Li3CaCuN2 (Imma) by r2SCAN -> calculated band gap 0.31 eV
Cs2TcICl5 (I4mm) by HSE06 -> calculated band gap 2.62 eV
Cs3Fe2Br9 (P63/mmc) by HSE06 -> calculated band gap 2.54 eV
C16H22Br2N2 (P-1) by r2SCAN+rVV10 -> calculated band gap 2.60 eV
TaOI2Br (C2/m) by HSE06 -> calculated band gap 1.97 eV
TlMnVBr6 (C2) by HSE06 -> calculated band gap 1.71 eV
Ca3Sb2Te2S4 (R-3m) by r2SCAN+rVV10 -> calculated band gap 1.30 eV
K3US4 (P2/c) by HSE06 -> calculated band gap 2.66 eV
Mg2MnI6 (P-31m) by HSE06 -> calculated band gap 3.94 eV
SrZrN2 (I-42d) by HSE06 -> calculated band gap 3.19 eV
Bi6GaNb3O18 (P1) by HSE06 -> calculated band gap 3.62 eV
Yb2Te2S2O13 (P-1) by HSE06 -> calculated band gap 4.30 eV
Na6RaO4 (P42/nmc) by r2SCAN -> calculated band gap 1.85 eV
Y2WO3(SeO3)3 (P-1) by HSE06 -> calculated band gap 4.76 eV
rock-salt lead selenide by r2SCAN+rVV10 -> calculated band gap 0.56 eV [expt.: band gap = 0.27 eV (halite)]
ordered Cd0.5Zn0.5O (P3m1) by HSE06 -> calculated band gap 1.26 eV
SrMgGe (Pnma) by HSE06 -> calculated band gap 0.40 eV
Sc11Si10 (I4/mmm) by r2SCAN -> calculated band gap 0.00 eV
ZnCoGe2O6 (P-1) by HSE06 -> calculated band gap 2.95 eV
sodium beryllate (Na2BeO2) (P21/c) by HSE06 -> calculated band gap 4.48 eV
Fr2KNbTe4 (I-42m) by HSE06 -> calculated band gap 1.85 eV
Cs3Bi2P3S12 (P21/c) by HSE06 -> calculated band gap 2.80 eV
Y2AgGa2 (C2/m) by r2SCAN -> calculated band gap 0.00 eV
La2MgP2 (P4/mbm) by r2SCAN -> calculated band gap 0.00 eV